NiCl₂ (101̄4), ligand transfer Cl* + Hdmae → dmae* + HCl (dmae = 2-dimethylaminoethoxide), which hands dmae to a top Ni atom (originally bonded to 5 Cl), 1.44 nm² surface cell / transition-state theory on rev-vdW-DF2//r2SCAN+rVV10 (remark: r2SCAN+rVV10 missed its lab check on barriers; a higher saddle may lie on the way; a lower path may exist; the barrier may be largely the molecule's release from another site) / log10 of the rate constant of crossing the barrier in s⁻¹ (from the adsorbed state, 150 °C): -3.4 / log10 of the rate constant of crossing the barrier in s⁻¹ (from the adsorbed state, 250 °C): -0.2 / log10 of the rate constant of crossing the barrier in s⁻¹ (from the adsorbed state, 350 °C): 1.9
non-crystalline In-Ga oxide of metal composition In:Ga = 1:1, In atom (neighbours O at 2.08, 2.12, 2.16, 2.19 and 2.23 Å; nearest metal In at 3.23 Å; 3.54 Å from the defect) at an O vacancy (charge +2; the missing O was bonded to 3 In and 1 Ga; nearest metals In at 2.0 Å, In at 2.1 Å, Ga at 2.3 Å, In at 2.5 Å and Ga at 3.3 Å) / HSE06 ΔSCF on r2SCAN geometries (remark: not checked against measurements; a learned potential made the glass; without the cell's charged background, about 0.2 eV higher per unit of positive charge) / core-level In 3d binding-energy shift (relative to its element's mean in the defect-free film): 0.60 eV
amorphous phase of In-Ga-Zn-O with 1:3:2 cation stoichiometry, 24 Zn atoms, defect-free, melt-quenched sample 8 / r²SCAN (remark: such values missed their lab check; a learned potential made the glass) / mean size of the quadrupole coupling C_Q of ⁶⁷Zn (over all): 20.5 MHz / mean size of the quadrupole coupling C_Q of ⁶⁷Zn (over the 19 bonded to 4 O): 18.5 MHz / mean size of the quadrupole coupling C_Q of ⁶⁷Zn (over the 3 bonded to 5 O): 15.8 MHz
zincite (zinc oxide), silver-sulfur pair (Ag_Zn–S_O), global-minimum configuration found for each charge state / r²SCAN (remark: not checked against measurements) / relaxation volume (charge +3, Fermi level at the valence band top): 28.8 Å³ / relaxation volume (charge +3, Fermi level at the conduction band bottom): 33.8 Å³ / slope of the formation energy with tensile biaxial strain in the (001) plane (charge +3, Fermi level at the valence band top): -348 meV/% / slope of the formation energy with tensile strain under uniaxial stress along [100] (charge +3, Fermi level at the valence band top, minimum over orientations): -110 meV/% / slope of the formation energy with tensile strain under uniaxial stress along [100] (charge +3, Fermi level at the valence band top, maximum over orientations): -73 meV/%
clean m-HfO₂(1̄11), C atom (bonded to 3 H and Al) of intact adsorbed AlMe2(OiPr), surface coverage 0.76 nm⁻² / r2SCAN ΔSCF on r2SCAN+rVV10 geometries (remark: not checked against measurements) / core-level C 1s binding-energy shift (relative to C bonded to 3 H and Al in gaseous AlMe2(OiPr), 1.95 Å from its heavy neighbour): -1.12 eV / initial-state part of the C 1s shift (relative to C bonded to 3 H and Al in gaseous AlMe2(OiPr), 1.95 Å from its heavy neighbour): -0.15 eV / final-state (screening) part of the C 1s shift (relative to C bonded to 3 H and Al in gaseous AlMe2(OiPr), 1.95 Å from its heavy neighbour): -0.97 eV
SiC (silicon carbide) (F4̄3m, No. 216), N_i at the C core of the Lomer edge dislocation, Burgers vector 1/2⟨110⟩, line along ⟨110⟩, glide plane (001), core structure: 5/7 ring, one defect per 12.3 Å of line / r²SCAN (remark: this method missed its lab check in Si; may be much too strong, as the cell's other dislocations add to the shear; the core shifts or is rebuilt, so it depends on the defects' spacing; the crystal between the cell's cores is strongly sheared) / binding energy to the dislocation (positive if they attract, Fermi level 0.34 eV above the valence band): 3.37 eV / binding energy to the dislocation (positive if they attract, Fermi level 1.66 eV above the valence band): 3.50 eV
amorphous In-Zn oxide (In:Zn = 2:1), In atom (bonded to 5 O at 2.04 to 2.17 Å) (the higher in coupling of 2 such), defect-free, quenched sample 6 / HSE06 on r2SCAN geometries (remark: such values missed their lab check, which had only other elements; a learned potential made the glass) / quadrupole coupling C_Q of ¹¹⁵In: 125 MHz
α-alumina (R3̄c, No. 167), substitutional sodium on the aluminum site, charge 0, spin 1, about C1 symmetry, nucleus: O with 4 Al at 1.87 to 2.03 Å, 2.18 Å from the atom with the most spin / r2SCAN on HSE06 geometries (remark: in a test radical the isotropic part was over 25% off the all-electron value) / isotropic ¹⁷O hyperfine coupling a: -29.1 MHz / axial ¹⁷O hyperfine coupling b (A∥ = a + 2b): -22.3 MHz
CH3CHCHC(CH3)O adsorbed on Al/Ru-terminated RuAl(110) / rev-vdW-DF2 (remark: this method missed its lab check on binding energies) / harmonic free energy of adsorption at 10 Pa (200 °C): -0.97 eV / harmonic free energy of adsorption at 10 Pa (300 °C): -0.66 eV / harmonic free energy of adsorption at 10 Pa (400 °C): -0.36 eV
adsorbate-free Ni(111) surface, ordered monolayer of the alkyne C20H38 (R-C≡CH → RCC* + ½ H2, R = octadecyl), coverage 3.85 molecules nm⁻², 1 per surface cell / rev-vdW-DF2 (remark: this kind of calculation missed its lab check; such changes were mostly too negative) / change in work function on coating: -1.41 eV
a single Co adatom on Ta(110) with Bi in a quarter of its top layer / r2SCAN+rVV10 (remark: not checked against measurements; the adatom is metastable, as it's lower once it enters or rearranges the surface; it may sink or react before it hops; probably depends on the cell's size; functionals disagree on its spin; the added element's arrangement is assumed) / hopping diffusion barrier in the easiest direction: 0.945 eV / barrier for exchange with a surface atom: 0.183 eV
amorphous phase of In-Ga-Zn-O with 1:2:1 cation stoichiometry, O atom (bonded to 1 In and 2 Ga; 3.58 Å from the defect) at an O vacancy holding one H (charge +1; as H on metal; the missing O was bonded to 1 In, 1 Ga and 1 Zn; nearest metals Zn at 2.0 Å, Ga at 2.0 Å, In at 2.9 Å, Ga at 3.1 Å and Ga at 3.2 Å) / HSE06 on r2SCAN geometries (remark: such values missed their lab check; a learned potential made the glass; the sign means little, as η is near 1) / quadrupole coupling C_Q of ¹⁷O: -3.94 MHz
bare NiSi (010) substrate (Pnma axes, b < a, c), surface Ni atom (bonded to 4 Si, and to N of the adsorbate; 0.3 Å above the adsorbate-free surface's top heavy atom) beside reacted Ta(NMe2)5 (split into C8H24N4Ta (on Ni and Si) and C2H6N (on Ni and Si)), surface coverage 0.44 nm⁻² / PBEsol ΔSCF on r2SCAN+rVV10 geometries (remark: its lab check passed, but had no case like this; the thin slab distorts; the surface is metastable, as it has a lower form; other products may be lower) / core-level Ni 2p3/2 binding-energy shift (relative to the substrate's own line): -0.87 eV
bare monoclinic ZrO2(-111), O atom (bonded to C and Si, and to Zr of the surface; one of 3 alike) of intact adsorbed Si(OEt)4, coverage 0.75 per nm² / HSE06 ΔSCF on r2SCAN+rVV10 geometries (remark: its lab check passed, but had no case like this) / core-level O 1s binding energy (from the vacuum level of the adsorbate-free surface, calibrated to one measured line): 537.58 eV / core-level O 1s binding-energy shift (relative to the substrate's own line): 2.40 eV
the reaction MoNF5* + H* → MoNF4* + HF* on Mo/N-terminated β-Mo2N(001) / harmonic transition-state theory on optB88-vdW//rev-vdW-DF2 (remark: the same calculation in rev-vdW-DF2 missed its lab check on barriers; the program warned about an electronic state; the path's real top is probably higher; only an estimate, as no saddle converged) / log10 of the forward rate constant in s⁻¹ (200 °C, per site at unit coverages): -1.9 / log10 of the forward rate constant in s⁻¹ (300 °C, per site at unit coverages): 0.7 / log10 of the forward rate constant in s⁻¹ (400 °C, per site at unit coverages): 2.5 / log10 of the backward rate constant in s⁻¹ (300 °C, per site at unit coverages): 1.2
Si(100)-(2×1), with one H on each dimer atom, band of the O-C stretch of CH3 bonded to O (the lower in wavenumber of 2 such; one mode per cell) at the reacting site after the step Si-H* + Hf(OMe)4 → Si-Hf(OMe)3* + MeOH, 1.2 nm² cell / PBEsol (remark: not checked against measurements; the product may have lower forms; rough, from few k-points) / infrared intensity (per cell, summed over both in-plane directions): 770 km/mol